Q: What does DFT (PBEsol) give for NiCuAl (I4mm) (-2% biaxial strain in the (100) plane)?
A: The c lattice constant is 8.109 angstrom, the density is 7.076 g/cm^3, the average nearest-neighbor distance is 2.458 angstrom, the shortest Cu nearest-neighbour distance is 2.494 angstrom and the d_max from Cu to its first coordination shell is 3.030 angstrom.

Task: estimate the DFT (PBEsol) result for hafnium titanium silicide (HfTi2Si3) (No. 65) (under 12 GPa).
Answer: d_max from Ti to its first coordination shell 2.746 angstrom and volume change -7.431 %

Task: estimate the PW91 result for iridium monosilicide (IrSi) (No. 221) (in the CoSi lattice).
Answer: N(E) within ~0.2 eV of EF 0.939 states/eV per atom

Q: What does DFT (PBEsol) give for Ni4GeSi3 (No. 36) (in the Pt4GeSi3 lattice)?
A: The theoretical bandgap is 0.0 eV.

Q: What does DFT (PBEsol) give for yttrium monoaluminate (YAlO3) (No. 74) (ε = +1.5% along [001], all other strain components zero)?
A: The theoretical bandgap is 4.2 eV.

Q: What does r2SCAN meta-GGA give for Sr3SbFeO6 (No. 167)?
A: The net spin moment is 0.4 μB/atom.

Q: What does PBE+D3(BJ) give for HfPtS2Se2 (Pm)?
A: The bulk modulus K is 42 GPa.

Q: What does DFT (PBEsol) give for mercury zinc sulfide (HgZn3S4) (No. 156)?
A: The formation energy is -0.6 eV atom⁻¹.

Q: What does DFT-LDA give for Sn2AsI (No. 166) (under 6 GPa)?
A: The length of lattice vector a is 4.075 angstrom, the c lattice constant is 21.61 angstrom, the density is 7.044 g/cm^3, the average nearest-neighbor distance is 2.875 angstrom, the shortest Sn nearest-neighbour distance is 2.775 angstrom and the d_max from Sn to its first coordination shell is 2.775 angstrom.

Task: estimate the r2SCAN+rVV10 result for tin silicide (Sn3Si7) (No. 160) (under biaxial strain of -2.4% in the (0001) plane, other dimensions fixed) (remark: doubtful: the gap is so narrow that the bands may be crossed or inverted).
Answer: theoretical bandgap 0.1 eV

Task: estimate the DFT-LDA result for zirconium(IV) telluride (ZrTe2) (No. 164) (under 6 GPa).
Answer: N(E) within ~0.2 eV of EF 0.382 states/eV per atom, average band velocity magnitude at EF 5.933 10⁵ m/s, directionally averaged bare plasma frequency 3.997 eV, ab-plane unscreened plasma frequency 4.545 eV, intraband plasma frequency ωp (E ∥ c) 2.573 eV and directionally averaged resistivity–mean free path product 20.50 10⁻¹⁶ Ω m²

Q: What does SevenNet-l3i5 (machine-learned potential) give for barium titanium telluride (BaTiTe3) (No. 194)?
A: The elastic stiffness constant C44 is 4.86 GPa, the ν_VRH is 0.404, the vL (polycrystal) is 2.849 km/s, the transverse acoustic velocity vT in polycrystalline form is 1.142 km/s and the θD from elastic constants is 122.1 K.

Task: estimate the DFT-LDA result for copper indium gallium selenide (Cu2InGaSe4) (No. 82) (under biaxial strain of +2% in the (001) plane).
Answer: volume per atom 23 Å^3/atom

Q: What does DFT (PBE) give for cadmium mercury zinc sulfide (Cd2HgZn2S5) (No. 8)?
A: The directional harmonic mean hole mass ⟨1/mh*⟩⁻¹ is 0.273 mₑ.

Task: estimate the PW91 result for Tl3SbTe3 (R3m) (+4.5% shear strain between [1-100] and [0001]).
Answer: directional harmonic mean hole mass ⟨1/mh*⟩⁻¹ 0.417 mₑ

Q: What does DFT (PBE) give for PtFe3 intermetallic (No. 10)?
A: The net spin moment is 2.1 μB/atom.
In the lab, PtFe3 (Cu3Au (L1_2) type, ordered, Pm-3m) shows a saturation moment per atom of 2.2 μB (extrapolated to 0 K, magnetization).

Q: What does DFT (PBEsol) give for SiGe7 (No. 215) (under biaxial strain of +1.6% in the (111) plane)?
A: The lowest optical-branch frequency at the BZ center (negative for an imaginary mode) is 73.35 cm^-1.

Task: estimate the PET-OMat-S (machine-learned potential) result for Zr3Te2S (No. 155) (under biaxial strain of +1.6% in the (0001) plane, other dimensions fixed) (remark: without LO-TO splitting).
Answer: ω_max(Γ) 232 cm^-1

Q: What does DFT (PBEsol) give for magnesium manganese oxide (Mg4MnO5) (No. 139) (under biaxial strain of -1% in the (001) plane)?
A: The net spin moment is 0.5 μB/atom.

Q: What does HSE06@PBE give for 6H-carborundum?
A: The theoretical bandgap is 3.0 eV.
As measured, it has a band gap of 2.9 eV (6H).

Q: What does SevenNet-l3i5 (machine-learned potential) give for ScGaAl2N4 (P-42m)?
A: The bulk modulus K is 158 GPa.

Q: What does DFT (PBEsol) give for Pt2Pb7Sn intermetallic (No. 8) (under biaxial strain of -1% in the (001) plane) (remark: doubtful: the k-mesh, or the interpolation on it, may be too coarse)?
A: The N(E) within ~0.2 eV of EF is 0.533 states/eV per atom.

Q: What does DFT (PBE) give for scandium indium aluminum nitride (Sc2InAlN4) (No. 156)?
A: The volume per atom is 14 Å^3/atom.

Task: estimate the PBE+D3(BJ) result for beryllium dibromide (BeBr2) (No. 72) (under uniaxial strain of -1.5% in the [001] direction).
Answer: static dielectric constant κ 4

Q: What does AM05 give for CuO (P42/mmc) (+2% uniaxial strain along [110])?
A: The lowest optical-branch frequency at the BZ center (negative for an imaginary mode) is 161.2 cm^-1.

Q: What does r2SCAN meta-GGA give for scandium indium nitride (ScInN2) (No. 164) (remark: doubtful: it includes the strain energy of another functional's geometry)?
A: The total energy with respect to the P3m1-ordered phase is -7.562 meV/atom.

Task: estimate the PET-OMat-S (machine-learned potential) result for indium gallium aluminum arsenide (InGaAlAs3) (No. 156).
Answer: bulk modulus K 57 GPa

Q: What does PBE+D3(BJ) give for SrAg2Ga intermetallic (No. 166)?
A: The volume per atom is 24 Å^3/atom.

Q: What does DFT (PBE) give for FeCo2Pd intermetallic (No. 99) (under biaxial strain of +2.4% in the (110) plane)?
A: The length of lattice vector a is 2.628 angstrom, the c lattice constant is 7.290 angstrom, the density is 9.254 g/cm^3, the average nearest-neighbor distance is 2.489 angstrom, the shortest Fe nearest-neighbour distance is 2.515 angstrom and the d_max from Fe to its first coordination shell is 2.752 angstrom.

Q: What does MACE-MPA-0 (machine-learned potential) give for barium metatitanate (BaTiO3) (No. 221) (in the BaSnO3 lattice)?
A: The vL (polycrystal) is 5.957 km/s, the transverse acoustic velocity vT in polycrystalline form is 3.563 km/s and the θD from elastic constants is 479.8 K.
When unstrained BaTiO3 (P4mm) is measured, the longitudinal speed of sound is 5.47 km/s (thickness mode of piezoelectric plate) and the transverse speed of sound is 2.9 km/s.

Q: What does DFT (PBE) give for lead strontium titanium oxide (PbSrTi2O6) (No. 123) (in the PbCaTi2O6 lattice)?
A: The directional harmonic mean hole mass ⟨1/mh*⟩⁻¹ is 0.494 mₑ.

Q: What does HSE06 hybrid DFT give for Cd4SeSTe2 (No. 6) (under biaxial strain of +2.4% in the (001) plane, other dimensions fixed)?
A: The theoretical bandgap is 0.5 eV.